Simulation summary

tetragonal Ti3Mo (space group P4/nmm)
functional: r²SCAN
density: 5.969 g cm⁻³
mean distance to the closest neighbouring atom: 2.724 Å
lattice constant a: 3.187 Å
average distance from the Ti site to its first coordination shell: 2.947 Å

LaScCu2O2Te2 (space group P4mm)
functional: r²SCAN
density: 6.630 g cm⁻³
mean distance to the closest neighbouring atom: 2.424 Å
lattice constant a: 3.984 Å
c-axis length: 9.437 Å
mean bond length between the La site and its 4 nearest neighbours: 2.387 Å

trigonal Mg5CdTe6 (space group P31m)
functional: r²SCAN
density: 4.062 g cm⁻³
mean distance to the closest neighbouring atom: 2.801 Å
lattice constant a: 7.940 Å
c-axis length: 7.484 Å
mean bond length between the Mg site and its 4 nearest neighbours: 2.800 Å

trigonal CsGaSbH (space group P3m1)
functional: r²SCAN
density: 4.726 g cm⁻³
mean distance to the closest neighbouring atom: 2.198 Å
lattice constant a: 4.442 Å
c-axis length: 6.691 Å
mean bond length between the Cs site and its 3 nearest neighbours: 2.835 Å

MoW5Pt2 (space group C2/m)
functional: r²SCAN
density: 18.56 g cm⁻³
mean distance to the closest neighbouring atom: 2.687 Å
lattice constant a: 5.398 Å
lattice parameter b: 8.374 Å
c-axis length: 5.609 Å
conventional unit cell angle β: 97.26 deg

tetragonal Sr4ZnTl (space group P4/mmm)
functional: r²SCAN
density: 4.397 g cm⁻³
mean distance to the closest neighbouring atom: 3.433 Å
lattice constant a: 4.013 Å
c-axis length: 14.55 Å
mean bond length between the Tl site and its 8 nearest neighbours: 3.482 Å

PdAgC2 (space group R-3m)
functional: r²SCAN
density: 7.795 g cm⁻³
mean distance to the closest neighbouring atom: 2.094 Å
lattice constant a: 2.953 Å
c-axis length: 20.17 Å
mean bond length between the C site and its 4 nearest neighbours: 2.119 Å

monoclinic Ba4Zn2BiAsSb2 (space group Pm)
functional: r²SCAN
density: 5.705 g cm⁻³
mean distance to the closest neighbouring atom: 2.981 Å
lattice constant a: 8.543 Å
lattice parameter b: 4.850 Å
c-axis length: 8.815 Å
conventional unit cell angle β: 105.8 deg

Sr2Au3Si (space group R-3m)
functional: r²SCAN
density: 9.992 g cm⁻³
mean distance to the closest neighbouring atom: 2.922 Å
lattice constant a: 5.888 Å
c-axis length: 13.19 Å
mean bond length between the Si site and its 6 nearest neighbours: 2.779 Å

trigonal Rh3P3ICl5 (space group P31m)
functional: r²SCAN+D3(BJ)
density: 4.659 g cm⁻³
mean distance to the closest neighbouring atom: 2.266 Å
lattice constant a: 6.041 Å
c-axis length: 7.960 Å
average Cl nearest-neighbor distance: 2.345 Å
average I nearest-neighbor distance: 2.387 Å

tetragonal WPd3Cu2 (space group P4/mmm)
functional: r²SCAN
density: 12.60 g cm⁻³
mean distance to the closest neighbouring atom: 2.634 Å
lattice constant a: 2.782 Å
c-axis length: 10.73 Å
mean bond length between the Pd site and its 12 nearest neighbours: 2.700 Å

Ag2BiGaTe4 (space group I-4)
functional: r²SCAN
density: 6.049 g cm⁻³
mean distance to the closest neighbouring atom: 2.736 Å
lattice constant a: 6.519 Å
c-axis length: 12.98 Å
mean bond length between the Te site and its 4 nearest neighbours: 2.826 Å

SnTi2O (space group Cmmm)
functional: r²SCAN
density: 6.083 g cm⁻³
mean distance to the closest neighbouring atom: 2.214 Å
lattice constant a: 5.574 Å
lattice parameter b: 7.680 Å
c-axis length: 2.939 Å
mean bond length between the Sn site and its 2 nearest neighbours: 2.787 Å

wurtzstannite Cu2ZnSnSe4
functional: r²SCAN
density: 5.629 g cm⁻³
mean distance to the closest neighbouring atom: 2.433 Å
lattice constant a: 8.016 Å
lattice parameter b: 6.960 Å
c-axis length: 6.632 Å
Se–neighbour distance averaged over the 4 closest atoms: 2.470 Å
experimental value: Cu2ZnSnSe4 (tetragonal): density 5.69 g/cm³ (calculated from X-ray cell)

tetragonal CaLuS2 (space group P4/mmm)
functional: r²SCAN
density: 5.590 g cm⁻³
mean distance to the closest neighbouring atom: 2.747 Å
lattice constant a: 3.885 Å
c-axis length: 5.494 Å
mean bond length between the Lu site and its 6 nearest neighbours: 2.747 Å

cubic Nb3Zn (space group Pm-3m)
functional: r²SCAN
density: 8.403 g cm⁻³
mean distance to the closest neighbouring atom: 2.886 Å
lattice constant a: 4.082 Å
mean bond length between the Nb site and its 12 nearest neighbours: 2.886 Å

triclinic NaAg2BiBrCl5 (space group P1)
functional: r²SCAN
density: 4.375 g cm⁻³
mean distance to the closest neighbouring atom: 2.692 Å
lattice constant a: 6.986 Å
lattice parameter b: 6.992 Å
c-axis length: 7.394 Å
Br–neighbour distance averaged over the 4 closest atoms: 2.884 Å

tetragonal Co4Al3Si (space group P4/mmm)
functional: PBEsol
density: 6.481 g cm⁻³
mean distance to the closest neighbouring atom: 2.405 Å
lattice constant a: 2.794 Å
c-axis length: 11.31 Å
average distance from the Co site to its first coordination shell: 2.526 Å

tetragonal AgInSb (space group P4/nmm)
functional: r²SCAN
density: 7.511 g cm⁻³
mean distance to the closest neighbouring atom: 2.904 Å
lattice constant a: 4.779 Å
c-axis length: 6.668 Å
mean bond length between the Ag site and its 8 nearest neighbours: 2.914 Å

rhombohedral LiBa2AgBr6 (space group R3)
functional: r²SCAN
density: 4.497 g cm⁻³
mean distance to the closest neighbouring atom: 2.847 Å
lattice constant a: 7.681 Å
c-axis length: 18.84 Å
mean bond length between the Li site and its 6 nearest neighbours: 2.750 Å

rhombohedral Ba3La4O9 (space group R32)
functional: r²SCAN
density: 5.833 g cm⁻³
mean distance to the closest neighbouring atom: 2.406 Å
lattice constant a: 6.371 Å
c-axis length: 27.00 Å
mean bond length between the La site and its 6 nearest neighbours: 2.456 Å

monoclinic PbSiGe4 (space group Cc)
functional: r²SCAN
density: 5.860 g cm⁻³
mean distance to the closest neighbouring atom: 2.461 Å
lattice constant a: 7.136 Å
lattice parameter b: 12.41 Å
c-axis length: 7.119 Å
conventional unit cell angle β: 109.1 deg

trigonal TaMoSSe3 (space group P3m1)
functional: r²SCAN+D3(BJ)
density: 7.324 g cm⁻³
mean distance to the closest neighbouring atom: 2.516 Å
lattice constant a: 3.345 Å
c-axis length: 12.78 Å
mean bond length between the Mo site and its 6 nearest neighbours: 2.533 Å

monoclinic BaAgBr3 (space group C2/m)
functional: r²SCAN
density: 4.718 g cm⁻³
mean distance to the closest neighbouring atom: 2.802 Å
lattice constant a: 14.39 Å
lattice parameter b: 9.965 Å
c-axis length: 4.761 Å
conventional unit cell angle β: 90.16 deg

tetragonal ordered MgMnSi0.75Ge0.25 (space group I4mm)
functional: r²SCAN
remark: not the ground state
density: 4.113 g cm⁻³
mean distance to the closest neighbouring atom: 2.547 Å
lattice constant a: 5.449 Å
c-axis length: 12.89 Å
Si–neighbour distance averaged over the 4 closest atoms: 2.426 Å
Ge–neighbour distance averaged over the 4 closest atoms: 2.500 Å

tetragonal LuTiGa (space group P4/nmm)
functional: r²SCAN
density: 7.938 g cm⁻³
mean distance to the closest neighbouring atom: 2.816 Å
lattice constant a: 4.035 Å
c-axis length: 7.517 Å
mean bond length between the Ga site and its 9 nearest neighbours: 2.871 Å

tetragonal AlRh (space group I4_1/amd)
functional: r²SCAN
density: 7.860 g cm⁻³
mean distance to the closest neighbouring atom: 2.533 Å
lattice constant a: 3.583 Å
c-axis length: 8.551 Å
mean bond length between the Rh site and its 12 nearest neighbours: 2.704 Å
experimental value: AlRh (Pm-3m): density 8.1 g/cm³ (X-ray)

tetragonal ordered In0.5Al0.5Sb0.25As0.75 (space group P-4m2)
functional: HSE06
density: 4.847 g cm⁻³
mean distance to the closest neighbouring atom: 2.568 Å
lattice constant a: 4.242 Å
c-axis length: 11.99 Å
mean bond length between the Sb site and its 4 nearest neighbours: 2.761 Å

cubic Nb3Rh (space group Pm-3n), under uniaxial strain of -0.5% in the [110] direction
functional: r²SCAN
density: 9.307 g cm⁻³
mean distance to the closest neighbouring atom: 2.645 Å
shortest Nb–X distance (X in the first shell): 2.571 Å
distance from Nb to its farthest first-shell neighbor: 3.158 Å
mean strain normal to the load axis: 0.167 %

cubic Ba2GaNbO6 (space group Fm-3m)
functional: r²SCAN
density: 6.755 g cm⁻³
mean distance to the closest neighbouring atom: 2.175 Å
lattice constant a: 8.064 Å
mean bond length between the Nb site and its 6 nearest neighbours: 2.003 Å

rhombohedral Ta2WAl3 (space group R-3m)
functional: r²SCAN
density: 10.85 g cm⁻³
mean distance to the closest neighbouring atom: 2.700 Å
lattice constant a: 5.093 Å
c-axis length: 12.81 Å
mean bond length between the Ta site and its 16 nearest neighbours: 3.047 Å

orthorhombic TiRuAl4 (space group Cmmm)
functional: r²SCAN
density: 3.887 g cm⁻³
mean distance to the closest neighbouring atom: 2.612 Å
lattice constant a: 5.453 Å
lattice parameter b: 9.037 Å
c-axis length: 4.453 Å
mean bond length between the Ru site and its 10 nearest neighbours: 2.635 Å